First-principles data

Within DFT (r2SCAN), AgBaGe (Imm2) is found to have a volume of 26.5 Å³/atom.
Within DFT (r2SCAN), Nb$_2$TiB$_2$ (P4/mbm) is found to have a states at the Fermi level per eV per atom of its element (Ti 3d) of 1.16, a states at the Fermi level per eV per atom of its element (Nb 4d) of 0.77 and a states at the Fermi level per eV per atom of its element (B 2p) of 0.12.
Within DFT (r2SCAN), Sn$_4$AgPt$_3$Y$_2$ (P-4m2) is found to have a volume of 22.0 Å³/atom.
ZnNiMgSc (F-43m) was studied in DFT (r2SCAN), where its unscreened plasma energy of free electrons equals 5.50 eV, its lowest plasmon equals 13.13 eV, its plasmonic quality −ε1/ε2 at 633 nm equals 0.50, its sunlight absorbed by an opaque piece equals 36 %, its daylight through a 10 nm film equals 43 % and its mean interband ε2 from 800 to 2500 nm equals 33.
SnNb$_4$C$_2$As (P-6m2) was studied in DFT (r2SCAN), where its resistivity times mean free path along worst axis equals 23.4 ×10⁻¹⁶ Ω m².
Within DFT (r2SCAN), Ni4Cu (I4/m) is found to have an interband ε2 (3 eV) of 9.7 and an interband ε2 (5 eV) of 3.9.
Within DFT (r2SCAN), PbCsAsO$_4$ (P2$_1$/m) is found to have an energy above hull of 18 meV/atom, a cohesive energy of 4.16 eV/atom, a density of 5.37 g/cm³ and a formation energy with spin-orbit coupling of -1.585 eV/atom.
Within r2SCAN+SOC, T-Al$_{18}$Mn$_2$Mg$_3$ is found to have a spin magnetisation of 0.12 T.